Computed values

Q: What does DD-r2SCAN give for a Cu dopant on a Zr site in monoclinic O2Zr (total magnetization (μB): 1 for q = -2, 0 for q = -3) (remark: such values missed their lab check)?
A: The classical (Franck-Condon) emission energy for radiative electron capture at charge -2 is 0.21 eV and the optical ionization energy (vertical) for electron detrapping from charge -3 is 2.42 eV.

Q: What does DD-r2SCAN give for a Se dopant on an O site in β-Ga2O3 (O site with 3 Ga ligands, mean bond length 1.91 Å, net spin moment 1 μB when the charge is +3 and 0 μB when it is +2) (remark: one charge is never the lowest (negative U); such values missed their lab check)?
A: The classical (Franck-Condon) emission energy for radiative electron capture at charge +3 is 2.86 eV and the optical ionization energy (vertical) for electron detrapping from charge +2 is 5.27 eV.